DFT results

r2SCAN meta-GGA gives the (010) surface of TiMo (space group Pmmn) (6.7 Å film) a density of states within about 0.2 eV of the Fermi energy of 1.211 states/eV per atom.
DFT (PBEsol) gives the (10-10) surface of Nb2PtGa3 (space group P63/mmc) (8.9 Å film) a density of states within about 0.2 eV of the Fermi energy of 0.747 states/eV per atom.
HSE06 hybrid DFT gives tetragonal MgAu5Cu4 (space group P4/mmm) a density of states within about 0.2 eV of the Fermi energy of 0.251 states/eV per atom.
DFT (PBEsol) gives tetragonal PtNi4 (space group I4/m) a density of states within about 0.2 eV of the Fermi energy of 1.487 states/eV per atom, a spin polarization around the Fermi energy of -73.37 % and a maximum local spin moment of 0.667 Bohr magnetons.
r2SCAN meta-GGA predicts that the (110) face of tetragonal Au5CuBi4 (space group I4) (film thickness 18.2 Å) has a density of states within about 0.2 eV of the Fermi energy of 0.432 states/eV per atom.
r2SCAN+SOC gives the (101) surface of RhPt5Pd4 (space group P4/mmm) (10.9 Å film) a density of states within about 0.2 eV of the Fermi energy of 1.602 states/eV per atom.
MVS predicts that the (101) face of tetragonal TaRh (space group P4/mmm) (film thickness 4.6 Å) has a density of states within about 0.2 eV of the Fermi energy of 1.188 states/eV per atom.
r2SCAN meta-GGA predicts that the (010) face of orthorhombic Zn3In (space group Cmcm) (film thickness 12.6 Å) has a density of states within about 0.2 eV of the Fermi energy of 0.307 states/eV per atom.
SOGGA gives the (110) face of orthorhombic SrNiIn4 (space group Cmcm) (film thickness 12.9 Å) a density of states within about 0.2 eV of the Fermi energy of 0.462 states/eV per atom.
SCAN+rVV10 predicts that tetragonal TaNbPd (space group P4/nmm) has a density of states within about 0.2 eV of the Fermi energy of 0.736 states/eV per atom.
HSE06 hybrid DFT gives the (010) face of orthorhombic Au2Ag6Sb (space group Immm) (film thickness 17.4 Å) a density of states within about 0.2 eV of the Fermi energy of 0.266 states/eV per atom.
MS0 predicts that the (101) face of tetragonal Sc3PdGa2 (space group P4/mmm) (film thickness 12.6 Å) has a density of states within about 0.2 eV of the Fermi energy of 0.604 states/eV per atom.
DFT (PBEsol) predicts that a (100)-oriented slab of MnNi4Ge (thickness ≈ 11 Å, indices referred to the ordered cell) has a density of states within about 0.2 eV of the Fermi energy of 0.894 states/eV per atom, a spin polarization around the Fermi energy of 1.33 % and a maximum local spin moment of 2.983 Bohr magnetons.
r2SCAN meta-GGA gives the (110) surface of Ta3W5 (space group P4/mmm) (11.3 Å film) a density of states within about 0.2 eV of the Fermi energy of 0.638 states/eV per atom.
HISS gives the (101) surface of Hf5Ru4Ni (space group P4/mmm) (12.5 Å film) (remark: doubtful: the cells may differ in a second way, such as a distortion that only some of them made, so their differences needn't come from the stated change) a density of states within about 0.2 eV of the Fermi energy of 0.344 states/eV per atom.
r2SCAN+rVV10 predicts that an atomically thin sheet of rhombohedral Zr3NbS8 (space group R-3m) (2-layer-thick film) has a density of states within about 0.2 eV of the Fermi energy of 0.409 states/eV per atom.
r2SCAN meta-GGA predicts that the (110) face of tetragonal HfIr5Al4 (space group P4/mmm) (film thickness 8.4 Å) has a density of states within about 0.2 eV of the Fermi energy of 0.561 states/eV per atom.
DFT (PBEsol) gives the (100) face of monoclinic Bi3Sb2Te2 (space group C2/m) (film thickness 14.4 Å) a density of states within about 0.2 eV of the Fermi energy of 0.346 states/eV per atom.
DFT (PBEsol) predicts that the (100) surface of alpha-VIr (space group Cmmm) (11.5 Å film) has a density of states within about 0.2 eV of the Fermi energy of 1.152 states/eV per atom.
HSE06 hybrid DFT predicts that hexagonal GdCd2 (space group P6/mmm) has a density of states within about 0.2 eV of the Fermi energy of 0.506 states/eV per atom, a spin polarization around the Fermi energy of 27.70 % and a maximum local spin moment of 7.436 Bohr magnetons.
r2SCAN meta-GGA gives a (001)-oriented slab of LaSi (thickness ~12 Å, Zr replacing the outermost La atoms) a density of states within about 0.2 eV of the Fermi energy of 0.915 states/eV per atom.
DFT (PBEsol) gives trigonal RhCo (space group P-3m1) a density of states within about 0.2 eV of the Fermi energy of 1.312 states/eV per atom, a spin polarization around the Fermi energy of -19.10 %, an isotropic shear modulus μ (Hill approximation) of 138.7 GPa, an E_VRH of 352.8 GPa, an elastic stiffness c11 of 483.7 GPa and an elastic stiffness c12 of 163.0 GPa.
DFT (PBEsol) predicts that the (100) surface of Cu2InFeSe4 (space group I-42m) (14.1 Å film) has a density of states within about 0.2 eV of the Fermi energy of 0.541 states/eV per atom, a spin polarization around the Fermi energy of -10.03 % and a maximum local spin moment of 3.121 Bohr magnetons.
TM predicts that the (110) face of monoclinic Hf4ZrC2N3 (space group C2/m) (film thickness 9.1 Å) has a density of states within about 0.2 eV of the Fermi energy of 0.359 states/eV per atom.